formula & space group & system & functional & result \\
\hline
triclinic CaGe2O5 & - & uniaxially strained by -1.5% along [010] & r²SCAN & harmonic mean of the directional hole effective masses 2.889 m_e \\
RuPdGe & P4/nmm & +3% biaxial strain in the (001) plane & PET-OMat-S (machine-learned potential) & mean atomic volume 15.9 Å³/atom \\